TiCu2Al (Fm-3m) by PBEsol+DMFT => largest paramagnetic-state d-shell local moment at long times 0.136 Bohr magnetons, largest unscreened (instantaneous) d-shell local moment 1.661 Bohr magnetons
Zr3NbC2N2 (P-6m2), (11-20) surface, 7.9 Å film by PBEsol+DMFT => largest paramagnetic-state d-shell local moment at long times 0.178 Bohr magnetons, largest unscreened (instantaneous) d-shell local moment 1.664 Bohr magnetons, quasiparticle mass enhancement factor m*/mb 1.031
V2TiO5 (Cmcm) by PBEsol+DMFT => largest paramagnetic-state d-shell local moment at long times 1.946 Bohr magnetons, largest unscreened (instantaneous) d-shell local moment 2.156 Bohr magnetons
Ti2In5, (100) film, about 10 Å thick by PBEsol+DMFT => largest paramagnetic-state d-shell local moment at long times 0.732 Bohr magnetons, largest unscreened (instantaneous) d-shell local moment 1.818 Bohr magnetons, quasiparticle mass enhancement factor m*/mb 1.437
RuIr2Co2, (0001) film, about 10 Å thick (on the ordered crystal's own axes), with Ag for the outermost Ir by PBEsol+DMFT => largest paramagnetic-state d-shell local moment at long times 0.707 Bohr magnetons, largest unscreened (instantaneous) d-shell local moment 1.613 Bohr magnetons, quasiparticle mass enhancement factor m*/mb 1.920
MnCoGa2 (P4/mmm), neutral V_Ga center, 32-atom simulation cell by PBEsol+DMFT => largest paramagnetic-state d-shell local moment at long times 2.684 Bohr magnetons, largest unscreened (instantaneous) d-shell local moment 3.055 Bohr magnetons
cobalt antimonate (P-31m), (10-10)-oriented surface, 9.0 Å thin film by PBEsol+DMFT (remark: not the ground state) => largest paramagnetic-state d-shell local moment at long times 2.955 Bohr magnetons, largest unscreened (instantaneous) d-shell local moment 2.967 Bohr magnetons
MgTi2Pt2 (P4/mbm), (100)-oriented surface, 3.8 Å thin film by PBEsol+DMFT => largest paramagnetic-state d-shell local moment at long times 0.450 Bohr magnetons, largest unscreened (instantaneous) d-shell local moment 1.639 Bohr magnetons, quasiparticle mass enhancement factor m*/mb 1.298
CrNi6Sn (P4/mmm), Nb_Cr center, substituted fraction x = 1/4 by PBEsol+DMFT => largest paramagnetic-state d-shell local moment at long times 2.952 Bohr magnetons, largest unscreened (instantaneous) d-shell local moment 3.350 Bohr magnetons
CaCu5-type YFe5 by PBEsol+DMFT => largest paramagnetic-state d-shell local moment at long times 1.752 Bohr magnetons, largest unscreened (instantaneous) d-shell local moment 2.337 Bohr magnetons
chromium phosphide, (100) surface slab, t ≈ 9 Å, outermost Cr atoms replaced with Mn by PBEsol+DMFT => largest paramagnetic-state d-shell local moment at long times 3.172 Bohr magnetons, largest unscreened (instantaneous) d-shell local moment 3.375 Bohr magnetons
MgMnSn (P4/nmm) by PBEsol+DMFT => largest paramagnetic-state d-shell local moment at long times 3.458 Bohr magnetons, largest unscreened (instantaneous) d-shell local moment 3.608 Bohr magnetons
ZrVTe4 (P2/m), 2D slab, 1L by PBEsol+DMFT => largest paramagnetic-state d-shell local moment at long times 1.657 Bohr magnetons, largest unscreened (instantaneous) d-shell local moment 2.350 Bohr magnetons, quasiparticle mass enhancement factor m*/mb 2.562
triiron aluminide (Fm-3m) by PBEsol+DMFT => largest paramagnetic-state d-shell local moment at long times 2.296 Bohr magnetons, largest unscreened (instantaneous) d-shell local moment 2.598 Bohr magnetons
MoW2Ni3P3 (Amm2) by PBEsol+DMFT => largest paramagnetic-state d-shell local moment at long times 0.159 Bohr magnetons, largest unscreened (instantaneous) d-shell local moment 1.749 Bohr magnetons, quasiparticle mass enhancement factor m*/mb 1.118
RuSn8 (P-62m) by PBEsol+DMFT => largest paramagnetic-state d-shell local moment at long times 0.092 Bohr magnetons, largest unscreened (instantaneous) d-shell local moment 1.443 Bohr magnetons, quasiparticle mass enhancement factor m*/mb 1.032